Simulation summary

a freestanding (001)-oriented Hf0.5Zr0.5O2 thin film 6 cation layers thick, cut from the ferroelectric orthorhombic Pca2_1 phase (polar along c, Hf and Zr alternating plane by plane, 1×2 supercell, 2 OH⁻ added to the positive end and 2 H⁺ added to the negative end of the polarization, 2 Sc replacing Hf and 1 missing O per 53 Å² cell, dopants placed in the middle layers) was studied in r²SCAN+rVV10 (remark: not checked against measurements; sensitive to the arrangement of H; the k-mesh can miss a band edge), where its ionization potential E_vac − E_VBM at the positively polarized surface equals 6.80 eV, its ionisation energy I of the surface with negative bound charge equals 7.10 eV, its electron affinity χ of the positively poled surface equals 2.65 eV, its E_vac − E_CBM at the negative polar face equals 2.95 eV and its calculated band gap (counting any surface states) equals 4.16 eV. Within r²SCAN+rVV10, a free-standing (210) film of 8 cation layers cut from antipolar orthorhombic (Pbca) Hf0.5Zr0.5O2 (indexed on a 10.0 × 5.2 × 5.1 Å cell, Hf and Zr in alternate planes, with 6 H2O taken up on each face per 73 Å² cell) (remark: not checked against measurements; sensitive to the arrangement of H; the k-mesh can miss a band edge) is found to have a depth of the valence band maximum below the higher of the two surface vacuum levels of 6.41 eV, an E_vac − E_VBM at the surface with the lower E_vac of 6.26 eV, an electron affinity χ on the side with the higher vacuum level of 1.84 eV, an electron affinity of the surface with the lower vacuum level of 1.69 eV and a calculated band gap (counting any surface states) of 4.57 eV.